First-principles data

formula; symmetry; system; functional; result
trigonal Sn₂GeTe₃; P3̄m1; under biaxial strain of +1.6% in the (101̄0) plane; GGA-PBEsol; mean atomic volume 29.6 Å³ per atom
orthorhombic Te₂Ta₂O₉; Fdd2; -; GGA-PBE; conduction-band effective mass 0.92 mₑ